Relaxed structures from a DFT study of Pt(PF3)4 adsorbed on Pt(111)

They can include metastable forms and reference structures, such as a clean host or a free molecule. Learned potentials proposed many of the starting structures, and made any amorphous part.

A slab (F12P4Pt101), relaxed in rev-vdW-DF2 with the first 50 atoms held:
117
Lattice="13.9799 0 0 -6.99 12.107 0 0 0 27.5" pbc="T T F"
Pt 0 0 6
Pt 2.796 0 6
Pt 5.592 0 6
Pt 8.388 0 6
Pt 11.184 0 6
Pt -1.398 2.421 6
Pt 1.398 2.421 6
Pt 4.194 2.421 6
Pt 6.99 2.421 6
Pt 9.786 2.421 6
Pt -2.796 4.843 6
Pt 0 4.843 6
Pt 2.796 4.843 6
Pt 5.592 4.843 6
Pt 8.388 4.843 6
Pt -4.194 7.264 6
Pt -1.398 7.264 6
Pt 1.398 7.264 6
Pt 4.194 7.264 6
Pt 6.99 7.264 6
Pt -5.592 9.686 6
Pt -2.796 9.686 6
Pt 0 9.686 6
Pt 2.796 9.686 6
Pt 5.592 9.686 6
Pt 0 1.614 8.283
Pt 2.796 1.614 8.283
Pt 5.592 1.614 8.283
Pt 8.388 1.614 8.283
Pt 11.184 1.614 8.283
Pt -1.398 4.036 8.283
Pt 1.398 4.036 8.283
Pt 4.194 4.036 8.283
Pt 6.99 4.036 8.283
Pt 9.786 4.036 8.283
Pt -2.796 6.457 8.283
Pt 0 6.457 8.283
Pt 2.796 6.457 8.283
Pt 5.592 6.457 8.283
Pt 8.388 6.457 8.283
Pt -4.194 8.878 8.283
Pt -1.398 8.878 8.283
Pt 1.398 8.878 8.283
Pt 4.194 8.878 8.283
Pt 6.99 8.878 8.283
Pt -5.592 11.3 8.283
Pt -2.796 11.3 8.283
Pt 0 11.3 8.283
Pt 2.796 11.3 8.283
Pt 5.592 11.3 8.283
Pt 1.403 0.805 10.543
Pt 4.198 0.805 10.543
Pt 6.995 0.805 10.541
Pt 9.791 0.805 10.541
Pt 12.588 0.805 10.542
Pt 0.005 3.225 10.543
Pt 2.8 3.225 10.543
Pt 5.596 3.226 10.543
Pt 8.393 3.227 10.543
Pt 11.189 3.226 10.543
Pt -1.393 5.646 10.543
Pt 1.403 5.646 10.542
Pt 4.199 5.647 10.543
Pt 6.995 5.647 10.544
Pt 9.791 5.647 10.544
Pt -2.792 8.069 10.543
Pt 0.004 8.068 10.541
Pt 2.802 8.069 10.541
Pt 5.598 8.068 10.542
Pt 8.393 8.069 10.544
Pt -4.189 10.49 10.543
Pt -1.394 10.489 10.542
Pt 1.403 10.49 10.542
Pt 4.199 10.49 10.542
Pt 6.996 10.49 10.543
Pt -1.391 2.418 12.836
Pt 1.405 2.417 12.836
Pt 4.201 2.417 12.836
Pt 6.997 2.418 12.833
Pt 9.792 2.418 12.834
Pt -2.789 4.839 12.836
Pt 0.007 4.838 12.836
Pt 2.804 4.838 12.836
Pt 5.599 4.839 12.836
Pt 8.395 4.839 12.836
Pt -4.187 7.26 12.836
Pt -1.392 7.26 12.832
Pt 1.406 7.26 12.829
Pt 4.201 7.261 12.835
Pt 6.997 7.26 12.836
Pt -5.585 9.681 12.836
Pt -2.789 9.681 12.835
Pt 0.008 9.683 12.835
Pt 2.801 9.682 12.837
Pt 5.599 9.681 12.832
Pt -6.983 12.103 12.836
Pt -4.187 12.102 12.836
Pt -1.392 12.103 12.83
Pt 1.406 12.101 12.834
Pt 4.201 12.103 12.83
F 7.959 1.146 16.082
F 1.58 7.467 16.085
F -0.603 8.443 16.088
F 4.362 9.486 16.086
F -0.968 11.85 16.1
F 4.114 11.865 16.095
P 7.31 0.015 16.97
P 0.707 8.442 16.966
P 3.705 10.617 16.969
Pt 1.579 10.393 17.672
F 6.648 0.944 18.057
F 0.243 7.397 18.052
F 4.84 10.731 18.057
P 1.58 10.392 19.924
F 1.018 9.136 20.691
F 2.949 10.533 20.691
F 0.774 11.506 20.692

A slab (F12P4Pt101), relaxed in rev-vdW-DF2 with the first 50 atoms held:
117
Lattice="13.9799 0 0 -6.99 12.107 0 0 0 27.5" pbc="T T F"
Pt 0 0 6
Pt 2.796 0 6
Pt 5.592 0 6
Pt 8.388 0 6
Pt 11.184 0 6
Pt -1.398 2.421 6
Pt 1.398 2.421 6
Pt 4.194 2.421 6
Pt 6.99 2.421 6
Pt 9.786 2.421 6
Pt -2.796 4.843 6
Pt 0 4.843 6
Pt 2.796 4.843 6
Pt 5.592 4.843 6
Pt 8.388 4.843 6
Pt -4.194 7.264 6
Pt -1.398 7.264 6
Pt 1.398 7.264 6
Pt 4.194 7.264 6
Pt 6.99 7.264 6
Pt -5.592 9.686 6
Pt -2.796 9.686 6
Pt 0 9.686 6
Pt 2.796 9.686 6
Pt 5.592 9.686 6
Pt 0 1.614 8.283
Pt 2.796 1.614 8.283
Pt 5.592 1.614 8.283
Pt 8.388 1.614 8.283
Pt 11.184 1.614 8.283
Pt -1.398 4.036 8.283
Pt 1.398 4.036 8.283
Pt 4.194 4.036 8.283
Pt 6.99 4.036 8.283
Pt 9.786 4.036 8.283
Pt -2.796 6.457 8.283
Pt 0 6.457 8.283
Pt 2.796 6.457 8.283
Pt 5.592 6.457 8.283
Pt 8.388 6.457 8.283
Pt -4.194 8.878 8.283
Pt -1.398 8.878 8.283
Pt 1.398 8.878 8.283
Pt 4.194 8.878 8.283
Pt 6.99 8.878 8.283
Pt -5.592 11.3 8.283
Pt -2.796 11.3 8.283
Pt 0 11.3 8.283
Pt 2.796 11.3 8.283
Pt 5.592 11.3 8.283
Pt 1.403 0.803 10.543
Pt 4.199 0.804 10.544
Pt 6.995 0.804 10.543
Pt 9.791 0.804 10.542
Pt 12.587 0.804 10.542
Pt 0.006 3.225 10.541
Pt 2.802 3.226 10.543
Pt 5.596 3.226 10.543
Pt 8.392 3.225 10.541
Pt 11.189 3.227 10.543
Pt -1.394 5.646 10.543
Pt 1.403 5.647 10.542
Pt 4.199 5.648 10.543
Pt 6.994 5.647 10.542
Pt 9.792 5.646 10.544
Pt -2.791 8.07 10.541
Pt 0.006 8.069 10.542
Pt 2.801 8.069 10.543
Pt 5.596 8.069 10.543
Pt 8.392 8.069 10.542
Pt -4.19 10.49 10.543
Pt -1.393 10.49 10.543
Pt 1.404 10.489 10.543
Pt 4.199 10.489 10.543
Pt 6.994 10.489 10.543
Pt -1.392 2.417 12.83
Pt 1.406 2.417 12.834
Pt 4.201 2.417 12.836
Pt 6.996 2.417 12.834
Pt 9.794 2.417 12.829
Pt -2.789 4.839 12.85
Pt 0.007 4.839 12.83
Pt 2.803 4.838 12.835
Pt 5.599 4.838 12.835
Pt 8.395 4.839 12.831
Pt -4.188 7.26 12.83
Pt -1.391 7.26 12.829
Pt 1.406 7.26 12.835
Pt 4.201 7.26 12.836
Pt 6.996 7.26 12.836
Pt -5.585 9.682 12.835
Pt -2.789 9.683 12.834
Pt 0.007 9.682 12.835
Pt 2.803 9.681 12.836
Pt 5.599 9.682 12.836
Pt -6.982 12.103 12.835
Pt -4.187 12.103 12.836
Pt -1.391 12.103 12.836
Pt 1.404 12.103 12.835
Pt 4.201 12.102 12.835
F -1.036 2.411 16.077
F 9.507 2.422 16.08
F 0.167 4.478 16.081
F 8.317 4.497 16.085
F -3.937 7.465 16.085
F -1.545 7.458 16.08
P -0.898 3.713 16.957
P 9.378 3.724 16.96
P -2.741 6.925 16.96
Pt -2.746 4.787 17.661
F 0.088 3.137 18.044
F 8.391 3.155 18.049
F -2.735 8.065 18.049
P -2.741 4.784 19.913
F -1.548 4.095 20.677
F 10.049 4.094 20.682
F -2.74 6.159 20.682

A slab (F12P4Pt101), relaxed in rev-vdW-DF2 with the first 50 atoms held:
117
Lattice="13.9799 0 0 -6.99 12.107 0 0 0 27.5" pbc="T T F"
Pt 0 0 6
Pt 2.796 0 6
Pt 5.592 0 6
Pt 8.388 0 6
Pt 11.184 0 6
Pt -1.398 2.421 6
Pt 1.398 2.421 6
Pt 4.194 2.421 6
Pt 6.99 2.421 6
Pt 9.786 2.421 6
Pt -2.796 4.843 6
Pt 0 4.843 6
Pt 2.796 4.843 6
Pt 5.592 4.843 6
Pt 8.388 4.843 6
Pt -4.194 7.264 6
Pt -1.398 7.264 6
Pt 1.398 7.264 6
Pt 4.194 7.264 6
Pt 6.99 7.264 6
Pt -5.592 9.686 6
Pt -2.796 9.686 6
Pt 0 9.686 6
Pt 2.796 9.686 6
Pt 5.592 9.686 6
Pt 0 1.614 8.283
Pt 2.796 1.614 8.283
Pt 5.592 1.614 8.283
Pt 8.388 1.614 8.283
Pt 11.184 1.614 8.283
Pt -1.398 4.036 8.283
Pt 1.398 4.036 8.283
Pt 4.194 4.036 8.283
Pt 6.99 4.036 8.283
Pt 9.786 4.036 8.283
Pt -2.796 6.457 8.283
Pt 0 6.457 8.283
Pt 2.796 6.457 8.283
Pt 5.592 6.457 8.283
Pt 8.388 6.457 8.283
Pt -4.194 8.878 8.283
Pt -1.398 8.878 8.283
Pt 1.398 8.878 8.283
Pt 4.194 8.878 8.283
Pt 6.99 8.878 8.283
Pt -5.592 11.3 8.283
Pt -2.796 11.3 8.283
Pt 0 11.3 8.283
Pt 2.796 11.3 8.283
Pt 5.592 11.3 8.283
Pt 1.402 0.805 10.543
Pt 4.199 0.805 10.543
Pt 6.995 0.804 10.543
Pt 9.791 0.804 10.543
Pt 12.586 0.804 10.543
Pt 0.005 3.225 10.543
Pt 2.801 3.226 10.543
Pt 5.596 3.225 10.543
Pt 8.393 3.225 10.542
Pt 11.189 3.225 10.542
Pt -1.392 5.646 10.541
Pt 1.403 5.647 10.543
Pt 4.198 5.647 10.543
Pt 6.993 5.646 10.541
Pt 9.791 5.649 10.543
Pt -2.792 8.068 10.543
Pt 0.005 8.069 10.542
Pt 2.801 8.069 10.543
Pt 5.596 8.069 10.542
Pt 8.394 8.068 10.543
Pt -4.19 10.491 10.541
Pt -1.393 10.49 10.542
Pt 1.403 10.49 10.543
Pt 4.198 10.49 10.543
Pt 6.994 10.49 10.542
Pt -1.391 2.417 12.835
Pt 1.405 2.417 12.836
Pt 4.201 2.417 12.836
Pt 6.996 2.417 12.835
Pt 9.793 2.417 12.834
Pt -2.789 4.839 12.83
Pt 0.008 4.838 12.836
Pt 2.803 4.838 12.836
Pt 5.598 4.838 12.835
Pt 8.394 4.839 12.83
Pt -4.187 7.26 12.849
Pt -1.391 7.26 12.83
Pt 1.405 7.26 12.835
Pt 4.2 7.26 12.835
Pt 6.996 7.26 12.83
Pt -5.585 9.682 12.831
Pt -2.79 9.682 12.829
Pt 0.007 9.682 12.834
Pt 2.803 9.681 12.836
Pt 5.598 9.682 12.834
Pt -6.983 12.103 12.835
Pt -4.187 12.104 12.836
Pt -1.391 12.104 12.835
Pt 1.405 12.103 12.836
Pt 4.201 12.103 12.836
F 8.694 4.52 16.084
F 11.085 4.604 16.078
F 6.879 7.437 16.078
F -1.277 7.634 16.086
F 8.001 9.55 16.087
F -2.544 9.663 16.08
P 9.872 5.098 16.959
P 7.912 8.239 16.96
P -2.367 8.366 16.961
Pt 9.799 7.234 17.662
F 9.915 3.958 18.047
F 6.903 8.771 18.048
F -1.401 8.972 18.049
P 9.798 7.233 19.914
F 9.85 5.858 20.68
F 8.581 7.875 20.681
F -3.018 7.965 20.682

A slab (F12P4Pt101), relaxed in rev-vdW-DF2 with the first 50 atoms held:
117
Lattice="13.9799 0 0 -6.99 12.107 0 0 0 27.5" pbc="T T F"
Pt 0 0 6
Pt 2.796 0 6
Pt 5.592 0 6
Pt 8.388 0 6
Pt 11.184 0 6
Pt -1.398 2.421 6
Pt 1.398 2.421 6
Pt 4.194 2.421 6
Pt 6.99 2.421 6
Pt 9.786 2.421 6
Pt -2.796 4.843 6
Pt 0 4.843 6
Pt 2.796 4.843 6
Pt 5.592 4.843 6
Pt 8.388 4.843 6
Pt -4.194 7.264 6
Pt -1.398 7.264 6
Pt 1.398 7.264 6
Pt 4.194 7.264 6
Pt 6.99 7.264 6
Pt -5.592 9.686 6
Pt -2.796 9.686 6
Pt 0 9.686 6
Pt 2.796 9.686 6
Pt 5.592 9.686 6
Pt 0 1.614 8.283
Pt 2.796 1.614 8.283
Pt 5.592 1.614 8.283
Pt 8.388 1.614 8.283
Pt 11.184 1.614 8.283
Pt -1.398 4.036 8.283
Pt 1.398 4.036 8.283
Pt 4.194 4.036 8.283
Pt 6.99 4.036 8.283
Pt 9.786 4.036 8.283
Pt -2.796 6.457 8.283
Pt 0 6.457 8.283
Pt 2.796 6.457 8.283
Pt 5.592 6.457 8.283
Pt 8.388 6.457 8.283
Pt -4.194 8.878 8.283
Pt -1.398 8.878 8.283
Pt 1.398 8.878 8.283
Pt 4.194 8.878 8.283
Pt 6.99 8.878 8.283
Pt -5.592 11.3 8.283
Pt -2.796 11.3 8.283
Pt 0 11.3 8.283
Pt 2.796 11.3 8.283
Pt 5.592 11.3 8.283
Pt 1.403 0.804 10.543
Pt 4.199 0.805 10.543
Pt 6.994 0.804 10.542
Pt 9.789 0.805 10.542
Pt 12.587 0.804 10.541
Pt 0.005 3.225 10.541
Pt 2.801 3.227 10.543
Pt 5.596 3.226 10.543
Pt 8.392 3.226 10.541
Pt 11.188 3.226 10.542
Pt -1.394 5.648 10.542
Pt 1.403 5.648 10.542
Pt 4.198 5.648 10.543
Pt 6.994 5.648 10.542
Pt 9.791 5.648 10.541
Pt -2.792 8.07 10.542
Pt 0.005 8.069 10.543
Pt 2.801 8.069 10.543
Pt 5.596 8.068 10.543
Pt 8.392 8.069 10.543
Pt -4.19 10.49 10.543
Pt -1.393 10.49 10.543
Pt 1.403 10.49 10.543
Pt 4.199 10.489 10.542
Pt 6.994 10.489 10.543
Pt -1.393 2.419 12.834
Pt 1.404 2.417 12.836
Pt 4.2 2.418 12.836
Pt 6.995 2.417 12.832
Pt 9.794 2.418 12.837
Pt -2.791 4.838 12.836
Pt 0.006 4.839 12.83
Pt 2.802 4.839 12.836
Pt 5.598 4.839 12.835
Pt 8.394 4.84 12.829
Pt -4.187 7.261 12.835
Pt -1.392 7.262 12.832
Pt 1.404 7.261 12.836
Pt 4.2 7.261 12.836
Pt 6.996 7.261 12.835
Pt -5.585 9.682 12.836
Pt -2.79 9.682 12.836
Pt 0.006 9.683 12.836
Pt 2.802 9.682 12.836
Pt 5.598 9.682 12.836
Pt -6.983 12.103 12.833
Pt -4.188 12.103 12.836
Pt -1.392 12.103 12.836
Pt 1.404 12.104 12.835
Pt 4.2 12.103 12.829
F 10.841 0.435 16.089
F 13.071 1.302 16.092
F 8.162 2.583 16.102
F -0.38 4.687 16.094
F 8.535 4.945 16.082
F -2.24 6.191 16.095
P 11.762 1.366 16.97
P 8.877 3.687 16.971
P -1.647 5.022 16.973
Pt 10.99 3.359 17.676
F 12.174 0.3 18.056
F 7.75 3.875 18.058
F -0.929 5.909 18.06
P 10.987 3.359 19.929
F 11.471 2.071 20.697
F 9.629 3.582 20.695
F -2.121 4.423 20.698
